Computed values

crystal, space group, theory, remark, mixing energy relative to Ni4GeSi3 and Pd4GeSi3 in the Pm structure [meV per atom]
Ni3PdGeSi3, Pm, r2SCAN, doubtful: it includes the strain energy of another functional's geometry, 21.98